First-principles data

Formula & Space group & Case & Functional & Volume [Å³ per atom] \\
\hline
Ga3AlN3P & P3m1 & -0.75% equibiaxial strain in (0001) & PET-MAD-S 1.6 (machine-learned potential) & 13.0 \\